We ran PBEsol on HSE06 geometries on a nearest-neighbor Mg_Si–P_Si pair in 4H-SiC in P6_3mc (4H polytype, charge 0, spin 1/2, on the quasi-cubic site of Si and the quasi-cubic site of Si, about C1 symmetry, nucleus: P with 4 C at 1.74 to 1.84 Å, part of the defect, 3.79 Å from the atom with the most spin) (remark: the isotropic part lacks core polarization; in a test radical the isotropic part was over 25% off the all-electron value) and found that its isotropic hfcc a(³¹P) is -3.41 MHz and its anisotropic part of the ³¹P hyperfine tensor, (A∥ − a_iso)/2 is 0.53 MHz.

When atomic N adsorbed on bare tetragonal SrTiO3(001), SrO-ended (coverage 0.83 per nm²) is calculated with rev-vdW-DF2//r2SCAN+rVV10 (remark: not checked against measurements; the real surface's reconstruction is left out; a bond of the surface opens), the ΔE_ads (negative means binding) is -2.58 eV and the E_ads (vs. ½ N2) is 2.58 eV.

We ran ωB97X-D3(BJ) on the transition state of the gas-phase ligand exchange MoCp2Cl2 + AlH3 → MoHCpCl2 + AlH2Cp (triplet path, step 2 of 2) and found that its net spin population on the first reactant fragment is 1.91.

We ran PBE0-D3(BJ) on r2SCAN+rVV10 geometries on the reaction Ta-N + H2 → Ta-H + H-N of one molecule with one Ta-N bond in non-crystalline Ta3N5 (at one 2.15 Å bond picked as typical, with the attacked Ta bonded to 6 N, and the leaving N to 4 Ta at angles of 77°, 103° and 163° to the bond) (remark: barely checked against measurements; a learned potential made the glass; other bonds change too; probably about 0.2 eV too low, to judge by coupled cluster on molecules; the search is unsure in glasses with a metal; the attacked bond doesn't fully break) and found that its energy barrier relative to the most stable pre-reaction complex at the bond is 0.16 eV.

When a nearest-neighbor Be_Al–Ti_Al pair in wurtzite AlN (charge -1, spin 1/2, about Cs symmetry, nucleus: Al with 4 N at 1.87 to 1.92 Å, 3.26 Å from the atom with the most spin, mean of 2 alike) is calculated with HSE06 (remark: the isotropic part lacks core polarization), the principal ²⁷Al hyperfine coupling of smallest magnitude is 9.40 MHz, the intermediate-magnitude principal value of the ²⁷Al hyperfine tensor is 10.2 MHz and the ²⁷Al principal hyperfine constant Aii (largest in magnitude) is 12.7 MHz.

When a nearest-neighbor Lu_Hf–Ta_Hf pair in monoclinic HfO2 (charge 0) is calculated with r2SCAN, the Q_O (Bader, single atom at r = 0.6 Å from the defect centre) is -1.24 e, the O Bader charge averaged over 2 atoms located 2.4 Å from the center of the defect is -1.31 e, the Q_O (Bader, single atom at r = 2.5 Å from the defect centre) is -1.31 e, the Q_O (Bader, single atom at r = 2.8 Å from the defect centre) is -1.26 e, the Bader charge of one O atom 2.9 Å from the defect center (lower value of the 2 types at that distance) is -1.35 e and the Bader charge on a single O atom at 2.9 Å from the defect centre, the higher of 2 distinct values there is -1.27 e.

We ran HISS on interstitial N near the interface of amorphous SiO2 on amorphous InGaZnO4 (1.8 Å into the amorphous InGaZnO4 from interface 2, bonded to 1 Ga + 2 O at charge +3, bonded to 1 In + 1 O + 1 Si + 1 Zn at charge -1) (remark: one site in one model; one charge is only metastable; the glass itself may hold the carrier; includes a wider rearrangement of the stack; its depth differs with its charge; the same calculation in HSE06 missed its lab check) and found that its Fermi level above the amorphous InGaZnO4 VBM at which charge states 0 and -1 have equal formation energy is 3.91 eV.

We ran PBEsol on rescaled r2SCAN geometries on one additional F atom incorporated in an amorphous Ir45Ta55 matrix (mean over cells, without zero-point energy) (remark: not checked against measurements; a site's energy may be too low, if the glass itself settled; a most stable site has a host atom moved to another place, and a lower one may have been missed; the search's rougher settings may have chosen the wrong site or path; a learned potential made the glass) and found that its lowest site solution energy per atom referenced to gaseous F2 is -2.66 eV.

We ran r2SCAN+rVV10 on an Al(001) top electrode / P4mm PbTiO3(001) / SrO-terminated SrRuO3(001) bottom electrode stack under short-circuit conditions (17 cation planes thick, ending in TiO2, cubic perovskite SrRuO3 and fcc Al strained to fit the film, abrupt single-domain model, polarized away from the top interface, planes counted from the interface that the polarization points away from) (remark: not checked against measurements; an electrode reconstructed) and found that its mean net Bader charge on the cations of cation layer 13 is 2.28 e, its mean net Bader charge on the cations of cation layer 14 is 1.43 e, its mean net Bader charge on the cations of cation layer 15 is 2.27 e, its mean net Bader charge on the cations of cation layer 16 is 1.42 e and its mean net Bader charge on the cations of cation layer 17 is 2.25 e.

We ran PBEsol on randomly distributed substitutional Zr on Ta sites in cubic Ta in Im-3m (3.0 per 100 lattice sites) and found that its Fermi-level DOS per atom is 1.3 states/(eV atom).

When a free-standing (0001) film of 6 cation layers cut from wurtzite (P63mc) ZnO (2×2 cell, with 3 × (OH⁻ added on the positive face and H⁺ added on the negative face) per 36 Å² cell) is calculated with r2SCAN+rVV10 (remark: not checked against measurements), the effective CN in cation plane 1, counted from the surface toward which the polarization points is 5.1, the effective CN in cation plane 2, counted from the surface toward which the polarization points is 3.9, the effective CN in cation plane 3, counted from the surface toward which the polarization points is 3.9, the effective CN in cation plane 4, counted from the surface toward which the polarization points is 3.9, the effective CN in cation plane 5, counted from the surface toward which the polarization points is 3.9 and the effective CN in cation plane 6, counted from the surface toward which the polarization points is 3.8.

When a nearest-neighbor Zr_Si–V_O pair in α-quartz SiO2 in P3_221 (net spin 1 μB at charge +1 and 0 μB at charge 0) is calculated with HISS (remark: one charge is never the lowest (negative U)), the mass-weighted lattice relaxation ΔQ between the +1 and 0 charge states is 2.48 amu^½ Å and the maximum displacement of any atom between the q = +1 and q = 0 geometries is 0.30 Å.

When an O atom (bonded to 2 Ga and 1 Zn; 2.98 Å from the defect) at an O vacancy (charge +2; the missing O was bonded to 1 Ga and 2 Zn; nearest metals Ga at 2.3 Å, Zn at 2.4 Å, Zn at 2.9 Å, Ga at 2.9 Å and Ga at 3.1 Å) in amorphous gallium-zinc oxide (1:1 Ga:Zn) is calculated with r2SCAN (remark: such values missed their lab check; a learned potential made the glass), the C_Q(¹⁷O) is 4.89 MHz and the EFG asymmetry parameter η is 0.55.

We ran HSE06+D3(BJ)//r2SCAN+rVV10 on a 6-atom Mn cluster on bare InP(110) (lowest form found, unreacted with the surface) (remark: the same calculation in r2SCAN+rVV10 missed its lab check; a larger cell may hold a lower, longer shape; rests on an intact structure that is metastable against reacting with the surface; the program warned about an electronic state; the flat form isn't level) and found that its per-atom atomisation energy of the adsorbed cluster into gas-phase atoms, leaving the clean slab is 2.39 eV.

We ran HSE06 on a nearest-neighbor Cd_Ga–Cd_Ga pair in hexagonal GaN (charge +1, spin 3/2, about C1 symmetry, nucleus: Cd with 4 N at 2.11 to 2.19 Å, part of the defect, 2.14 Å from the atom with the most spin) and found that its net unpaired spin inside the atomic Voronoi polyhedron is 0.066 electrons, its spin-up minus spin-down s occupation in the atom's PAW sphere is -0.031 electrons, its atomic p spin population ρp (PAW sphere) is 0.038 electrons, its Nd↑ − Nd↓ in the atom's PAW sphere is 0.076 electrons and its f-orbital spin population in the atom's PAW sphere is 0.006 electrons.

We ran PBEsol on HSE06 geometries on a nearest-neighbor Al_Si–Si_N pair in beta-Si3N4 (charge +1, spin 1/2, on the N site with 3 Si at a mean 1.73 Å, about C1 symmetry) (remark: this charge is never the stable one) and found that its total aluminum spin population is 0.09 electrons, its total nitrogen spin population is 0.35 electrons and its total silicon spin population is 0.56 electrons.